DFT results

crystal & symmetry & functional & ΔH_f [eV per atom] \\
\hline
intermetallic Ta2TcRu & Fm-3m & r2SCAN meta-GGA & -0.48 \\
intermetallic LiTbMgHg4 & I-4m2 & r2SCAN meta-GGA & -0.40 \\